Simulation summary

Within DFT (r2SCAN), Ca<sub>3</sub>Zn<sub>8</sub>(010) (space group Immm) (terminated by Ca<sub>3</sub>Zn<sub>8</sub> over Ca<sub>3</sub>Zn<sub>8</sub>) is found to have a specific surface energy of 1.00 J/m^2.
La<sub>3</sub>NbO<sub>7</sub>(100) (space group Pnma) (terminated by half a plane of O over LaNb, half a plane of O, La<sub>4</sub>O<sub>6</sub> and 4 O, from the bulk band edges) was studied in hybrid DFT (HSE06), where its ionization potential equals 6.26 eV.